{"compound": "CsCl-type RuAl(110) / N (12.7 atoms/nm²) / CsCl-type RuAl(110) stack", "system": "stacking from bottom to top, close-packed rows parallel", "method": "LDA + Landauer transport", "remark": "the same calculation in r2SCAN missed its lab check on sharp joins of pure metals; an idealized interface; its magnetic state is unsure; a lower structure may exist", "specific resistance [fΩ m²]": 2.85, "mean electron reflection probability [%]": 79.6, "Landauer conductance per area [×10¹⁵ S/m²]": 0.2791}
{"compound": "Σ7 (321)[-111] symmetric tilt grain boundary in rock-salt HfN", "method": "LAK + Landauer transport", "remark": "the same calculation in r2SCAN missed its lab check on pure metals' clean boundaries", "specific resistance [fΩ m²]": 1.66, "mean electron reflection probability [%]": 65.6, "Landauer conductance per area [×10¹⁵ S/m²]": 0.3946}
{"compound": "the asymmetric 37° grain boundary (-3 1 5)/(7 -3 -8) in L10 TiAl", "method": "LAK + Landauer transport", "remark": "the same calculation in r2SCAN missed its lab check on pure metals' clean boundaries; without spin, though a magnetic state lies lower", "specific resistance [fΩ m²]": 1.74, "mean electron reflection probability (incident from the (-3 1 5) grain) [%]": 58.1, "mean electron reflection probability (incident from the (7 -3 -8) grain) [%]": 59.5, "Landauer conductance per area [×10¹⁵ S/m²]": 0.3387}
{"compound": "N-terminated rock-salt TaN(111) / hcp Ru(0001) junction", "system": "bottom-to-top order, 3:4 surface-cell match, maximum strain 0.2%, 30° twist between close-packed rows of successive crystals", "method": "LAK + Landauer transport", "remark": "the same calculation in r2SCAN missed its lab check on sharp joins of pure metals; an idealized interface; a layer is distorted or partly rebuilt", "specific resistance [fΩ m²]": 7.44, "mean electron reflection probability (incident from the lower TaN) [%]": 92.6, "mean electron reflection probability (incident from the upper Ru) [%]": 92.6, "Landauer conductance per area [×10¹⁵ S/m²]": 0.1244}
{"compound": "the (31-41) twin boundary in WC-type TaN", "method": "PBEsol + Landauer transport", "remark": "the same calculation in r2SCAN missed its lab check on pure metals' clean boundaries; sensitive to the cell, as the crystal has few channels", "specific resistance [fΩ m²]": 40.6, "mean electron reflection probability [%]": 64.5, "Landauer conductance per area [×10¹⁵ S/m²]": 0.01590}